Simulation summary

When PtNi4Al5 in P4/m ((001) plane strained biaxially by -1%) is calculated with EAM (force field) (remark: doubtful: it relaxed to a cell whose proportions differ from the given one's by over 8%), the total energy per atom referenced to zero strain is 0.265 meV/atom and the avg. in-plane stress (+ = tension) is -0.299 GPa. We ran SevenNet-l3i5 (machine-learned potential) on Pb4Cd2Te5Se in C2/m ((001) plane strained biaxially by -3%) and found that its total energy per atom referenced to zero strain is 10.12 meV/atom and its avg. in-plane stress (+ = tension) is -1.716 GPa. We ran r2SCAN on FrAgSnCl2F4 in C2 ((001) plane strained biaxially by +0.8%) and found that its total energy per atom referenced to zero strain is 0.288 meV/atom and its avg. in-plane stress (+ = tension) is 0.230 GPa. We ran rigid-ion Morse (force field) on BaMg2Si2O7 in C2/c (uniaxial ε_[100] = +2%, ε⊥ = 0) and found that its total energy per atom referenced to zero strain is 1.341 meV/atom and its uniaxial normal stress (compression negative) is 1.546 GPa. We ran PET-OMat-S (machine-learned potential) on CrB-type manganese monoboride ((010) plane strained biaxially by -1.6%) and found that its total energy per atom referenced to zero strain is 6.608 meV/atom and its avg. in-plane stress (+ = tension) is -7.713 GPa. We ran SOGGA on Ge3Sn2SeTe4 in Imm2 ((001) plane strained biaxially by +3%) and found that its total energy per atom referenced to zero strain is 15.66 meV/atom and its avg. in-plane stress (+ = tension) is 3.034 GPa. When Ge3Si3N8 in R3 (+3% uniaxial strain along [0001]) is calculated with PBEsol, the total energy per atom referenced to zero strain is 11.25 meV/atom and the uniaxial normal stress (compression negative) is 11.75 GPa. We ran PBEsol on Cs2KGaF6 in Fm-3m (+3% [001] uniaxial strain) and found that its total energy per atom referenced to zero strain is 2.356 meV/atom and its uniaxial normal stress (compression negative) is 1.607 GPa. When Cu3SbTe4 in I-42m ((001) biaxial strain, ε∥ = +3%, ε⊥ = 0) is calculated with PET-OMat-S (machine-learned potential), the total energy per atom referenced to zero strain is 16.16 meV/atom and the avg. in-plane stress (+ = tension) is 2.793 GPa. We ran CHGNet 0.3.0 (machine-learned potential) on Ta2Ru4CoNi in P4/mmm (uniaxial ε_[001] = -3%, ε⊥ = 0) (remark: doubtful: it relaxed to a cell whose proportions differ from the given one's by over 8%) and found that its total energy per atom referenced to zero strain is 12.99 meV/atom and its uniaxial normal stress (compression negative) is -10.58 GPa. When NaBaTiBiO6 in F-43m ((001) plane strained biaxially by -1%) is calculated with PBEsol, the total energy per atom referenced to zero strain is 3.045 meV/atom and the avg. in-plane stress (+ = tension) is -3.494 GPa. When WCo7 in Fm-3m ((001) biaxial strain, ε∥ = +2%, ε⊥ = 0) is calculated with LDA, the total energy per atom referenced to zero strain is 14.30 meV/atom and the avg. in-plane stress (+ = tension) is 10.65 GPa. We ran SCAN+rVV10 on GaBN2 in P-4m2 (+2% uniaxial strain along [110], other dimensions held) and found that its total energy per atom referenced to zero strain is 3.745 meV/atom and its uniaxial normal stress (compression negative) is 8.181 GPa. We ran MACE-MPA-0 (machine-learned potential) on GdCuSi in P63/mmc ((10-10) plane strained biaxially by -3%) and found that its total energy per atom referenced to zero strain is 17.18 meV/atom and its avg. in-plane stress (+ = tension) is -4.975 GPa. We ran PBEsol on Hg3SeTe2 in I-4m2 (shear strain of +3.6% between the [100] and [001] directions) and found that its total energy per atom referenced to zero strain is 2.614 meV/atom and its shear stress τ is 0.724 GPa. We ran r2SCAN on Fe5Pt4Ni in P4/mmm (+1.5% uniaxial strain along [001], other dimensions held) (remark: doubtful) and found that its total energy per atom referenced to zero strain is 2.792 meV/atom.